| Crystal | Symmetry | System | Method | Result |
|---|---|---|---|---|
| trigonal CuNiSe₂ | P3m1, No. 156 | neutral selenium on the copper site (site 1 of 3), relative to the pure elements, supercell of 36 atoms | DFT-r2SCAN | E_f 1.34 eV |
| tetragonal CaMgF₄ | I4₁md, No. 109 | - | DFT-PBE | static εr 7.0 |